{"compound": "wurtzite GaN with Be on 4.17% of the cation sites and Si on 4.17% of the cation sites", "system": "stress-free, one quasi-random Ga44Be2Si2N48 cell", "method": "r2SCAN+rVV10", "mean in-plane Born effective charge of N (plane normal to c) [e]": -2.62, "mean c-axis Born effective charge of N [e]": -2.75}